First-principles data

| compound | case | theory | remark | result |
|---|---|---|---|---|
| N diffusion along the symmetrical [1-10] tilt boundary (Σ = 3, (112) boundary plane) in body-centred cubic W | - | PBEsol | the same calculation in r2SCAN missed its lab check | activation energy for diffusion along [1-10] (including any defect formation energy) 1.90 eV; activation energy for diffusion along [11-1] (including any defect formation energy) 2.05 eV; activation energy in the easiest direction minus the bulk value 1.14 eV; Ea,gb(min) − Ea,bulk + ΔE_seg -0.67 eV |
| B diffusion within the Σ5 symmetric tilt grain boundary with (310) boundary plane and [001] tilt axis in fcc Cu | - | RPBE | the same calculation in r2SCAN missed its lab check | activation energy for diffusion along [001] (including any defect formation energy) 0.96 eV; activation energy for diffusion along [1-30] (including any defect formation energy) 1.28 eV; activation energy in the easiest direction minus the bulk value 0.08 eV; Ea,gb(min) − Ea,bulk + ΔE_seg -1.22 eV |
| B diffusion along the (21-31) twin boundary in hcp Ru | - | r2SCAN | this method missed its lab check | activation energy for diffusion along [-12-1-3] (including any defect formation energy) 1.00 eV; activation energy including any defect formation (in the plane, perpendicular to [-12-1-3]) 2.28 eV; activation energy in the easiest direction minus the bulk value -0.76 eV; Ea,gb(min) − Ea,bulk + ΔE_seg -3.03 eV |
| Th diffusion along the Ir(111)/Al-terminated α-Al2O3(0001) coincidence interface | matched at 3:1 surface cells, rotated by 30°, Al2O3 strained by -1.1% and -1.1% | PBEsol | the same calculation in r2SCAN missed its lab check; an idealized interface; the cell's two interfaces act on each other across the thin layer | activation energy for diffusion along [-101] (including any defect formation energy) 3.18 eV; activation energy for diffusion along [1-21] (including any defect formation energy) 3.18 eV; activation energy in the easiest direction minus the bulk value -0.20 eV; Ea,gb(min) − Ea,bulk + ΔE_seg -3.18 eV |
| P diffusion in fcc Ir along the Σ3 (112) symmetric tilt grain boundary with tilt axis [1-10] | - | r2SCAN | this method missed its lab check | activation energy for diffusion along [1-10] (including any defect formation energy) 1.16 eV; activation energy for diffusion along [11-1] (including any defect formation energy) 2.63 eV; activation energy in the easiest direction minus the bulk value -0.97 eV; Ea,gb(min) − Ea,bulk + ΔE_seg -2.33 eV |
| C diffusion along the coherent interface of Rh(111) with Ru(0001) | matched at 1:1 surface cells, rotated by 0°, Ru strained by -0.6% and -0.6% | PBEsol | the same calculation in r2SCAN missed its lab check; an idealized interface | activation energy for diffusion along [-101] (including any defect formation energy) 1.76 eV; activation energy for diffusion along [1-21] (including any defect formation energy) 1.76 eV; activation energy in the easiest direction minus the bulk value -0.06 eV; Ea,gb(min) − Ea,bulk + ΔE_seg -0.11 eV |
| P diffusion along the coincidence interface of Cu(111) with bcc Ta(110) | matched at 14:10 surface cells, rotated by 10.2°, Ta strained by 3.1% and -2.7% | PBEsol | the same calculation in r2SCAN missed its lab check; an idealized interface | activation energy for diffusion along [-101] (including any defect formation energy) 1.37 eV; activation energy for diffusion along [1-21] (including any defect formation energy) 1.37 eV; activation energy in the easiest direction minus the bulk value -0.27 eV; Ea,gb(min) − Ea,bulk + ΔE_seg -0.92 eV |
| Ag solute diffusion along the fcc-Rh Σ7 (321)/[-111] symmetric tilt GB | - | RPBE | the same calculation in r2SCAN missed its lab check | activation energy for diffusion along [-111] (including any defect formation energy) 1.58 eV; activation energy for diffusion along [1-45] (including any defect formation energy) 1.84 eV; activation energy in the easiest direction minus the bulk value -1.62 eV; Ea,gb(min) − Ea,bulk + ΔE_seg -1.91 eV |
| N diffusion along the Σ11 (113)[1-10] symmetric tilt grain boundary in fcc Ag | - | RPBE | the same calculation in r2SCAN missed its lab check | activation energy for diffusion along [1-10] (including any defect formation energy) 0.53 eV; activation energy for diffusion along [33-2] (including any defect formation energy) 0.69 eV; activation energy in the easiest direction minus the bulk value 0.03 eV; Ea,gb(min) − Ea,bulk + ΔE_seg -0.24 eV |
| Ag diffusion in bulk bcc Mo | - | PBEsol | the same calculation in r2SCAN missed its lab check | overall diffusion activation energy (migration plus any defect formation) 3.79 eV |
| C diffusion along the coincidence interface of Ru(0001) with two sheets of graphene | matched at 13:16 surface cells, rotated by 13.9°, graphene strained by -1% and -1% | RPBE+D4 | the same calculation in r2SCAN missed its lab check; an idealized interface; its electronic state is unsure; its dispersion energy is unsure | activation energy for diffusion along [2-1-10] (including any defect formation energy) 1.05 eV; activation energy for diffusion along [01-10] (including any defect formation energy) 1.05 eV; activation energy in the easiest direction minus the bulk value -0.45 eV; Ea,gb(min) − Ea,bulk + ΔE_seg -0.86 eV |
| Cu diffusion along the coincidence interface of Ru(0001) with Ti(0001) | matched at 16:13 surface cells, rotated by 13.9°, Ti strained by 2.2% and 2.2% | RPBE | the same calculation in r2SCAN missed its lab check; an idealized interface; metastable, as the host can rebuild around the defect | activation energy for diffusion along [2-1-10] (including any defect formation energy) 1.81 eV; activation energy for diffusion along [01-10] (including any defect formation energy) 1.81 eV; activation energy in the easiest direction minus the bulk value -2.63 eV; Ea,gb(min) − Ea,bulk + ΔE_seg -3.18 eV |
| O diffusion along the coincidence interface of Ir(111) with N-terminated TiN(111) | matched at 16:13 surface cells, rotated by 13.9°, TiN strained by 0.8% and 0.8% | RPBE | the same calculation in r2SCAN missed its lab check; an idealized interface; metastable, as the host can rebuild around the defect; some host atoms leave their sites in the lowest form | activation energy for diffusion along [-101] (including any defect formation energy) 1.55 eV; activation energy for diffusion along [1-21] (including any defect formation energy) 1.55 eV; activation energy in the easiest direction minus the bulk value -1.08 eV; Ea,gb(min) − Ea,bulk + ΔE_seg -3.44 eV |
| Sn diffusion along the coincidence interface of Cu(111) with Ta-terminated trigonal Ta2N(0001) | matched at 13:9 surface cells, rotated by 13.9°, Ta2N strained by -1.2% and -1.2% | r2SCAN | this method missed its lab check; an idealized interface | activation energy for diffusion along [-101] (including any defect formation energy) 1.54 eV; activation energy for diffusion along [1-21] (including any defect formation energy) 1.54 eV; activation energy in the easiest direction minus the bulk value -0.14 eV; Ea,gb(min) − Ea,bulk + ΔE_seg -0.43 eV |
| Ru atom migration along the coincidence-matched Cu(111)/TiN(111) heterointerface with Ti-terminated TiN | matched at 4:3 surface cells, rotated by 30°, TiN strained by -2.4% and -2.4% | r2SCAN | this method missed its lab check; an idealized interface | activation energy for diffusion along [-101] (including any defect formation energy) 1.71 eV; activation energy for diffusion along [1-21] (including any defect formation energy) 1.71 eV |